YPd5Se (No. 123), uniaxially strained by +3% along [001]; r2SCAN; energy relative to the unstrained cell 3.790 meV/atom; uniaxial stress, positive in tension 2.495 GPa
HfPtGe (No. 62), (010) plane strained biaxially by +1.5%; MACE-MPA-0 (machine-learned potential); energy relative to the unstrained cell 5.994 meV/atom; mean in-plane stress, positive in tension 3.589 GPa
WRh2Al (No. 123), (100) plane strained biaxially by -1%; PET-OMat-S (machine-learned potential); energy relative to the unstrained cell 4.299 meV/atom; mean in-plane stress, positive in tension -4.968 GPa
Sn4Se3Te (Cmmm), +2.4% biaxial strain in the (010) plane, other dimensions held; mBEEF; energy relative to the unstrained cell 12.17 meV/atom; mean in-plane stress, positive in tension 2.935 GPa
fcc argon, (111) plane strained biaxially by +0.8%; LDA; energy relative to the unstrained cell 0.172 meV/atom; mean in-plane stress, positive in tension 0.113 GPa
Ca3Ti2O7 (No. 36), ε_biax = +1.5% in the (001) plane, all other strains zero; PET-OMAD-S (machine-learned potential); energy relative to the unstrained cell 5.675 meV/atom; mean in-plane stress, positive in tension 4.947 GPa
CoPd (No. 51), ε_biax = +3% in the (001) plane, all other strains zero; SevenNet-l3i5 (machine-learned potential); energy relative to the unstrained cell 27.21 meV/atom; mean in-plane stress, positive in tension 10.06 GPa
AgSbSe (No. 62), uniaxially strained by -1.6% along [001]; PBEsol; energy relative to the unstrained cell 0.558 meV/atom; uniaxial stress, positive in tension -0.379 GPa
alpha-copper(I) gallium oxide, strained +1.12% in shear between [1-100] and [0001]; PBEsol; energy relative to the unstrained cell 0.129 meV/atom; shear stress 0.342 GPa
SnGe3Si10 (No. 160), (0001) plane strained biaxially by +2%; PET-OMat-S (machine-learned potential); energy relative to the unstrained cell 8.900 meV/atom; mean in-plane stress, positive in tension 3.176 GPa
Mn2CuAu3 (Cmmm), +1.2% shear strain between [001] and [100]; MACE-MPA-0 (machine-learned potential) (remark: doubtful: it relaxed to a cell whose proportions differ from the given one's by over 8%); energy relative to the unstrained cell 0.495 meV/atom; shear stress 0.802 GPa
ε-Fe3Ge, (0001) plane strained biaxially by -3.6%; SevenNet-0 (machine-learned potential); energy relative to the unstrained cell 31.76 meV/atom; mean in-plane stress, positive in tension -13.12 GPa